{"compound": "InSe", "space_group": "Pm-3m, cubic", "system": "at the lattice parameters of InTe", "method": "DFT (PBEsol)", "mean density of states in a window of roughly ±0.2 eV centred on EF [states/eV per atom]": 0.643, "Fermi-surface average of vF [10⁵ m/s]": 5.732}
{"compound": "Sc4BAs2", "space_group": "I4/mmm", "system": "on the lattice of Sc4BSb2", "method": "r2SCAN meta-GGA", "mean density of states in a window of roughly ±0.2 eV centred on EF [states/eV per atom]": 0.702}
{"compound": "In3AuAl3Ge2", "space_group": "P-62m, hexagonal", "system": "(10-10) biaxial strain, ε = +2.4%", "method": "DFT-LDA", "mean density of states in a window of roughly ±0.2 eV centred on EF [states/eV per atom]": 0.405}
{"compound": "LaP", "space_group": "Pm-3m, cubic", "method": "MS0", "mean density of states in a window of roughly ±0.2 eV centred on EF [states/eV per atom]": 0.239, "Fermi-surface average of vF [10⁵ m/s]": 4.028}